reaction Ru(tmm)(CO)3* → Ru(CH2C(CH)CH2)(CO)3* + H* on Al-terminated RuAl(100) precovered with 22.3 Ru per nm², 1.61 nm² cell, tmm: trimethylenemethane by optB88-vdW//rev-vdW-DF2 (remark: the same calculation in rev-vdW-DF2 missed its lab check on clean surfaces' barriers; the program warned about an electronic state; the search may have missed a lower arrangement of the layer; it binds differently on the clean surface) -> change in transition-state energy from the clean surface, with both energies relative to the gas -4.32 eV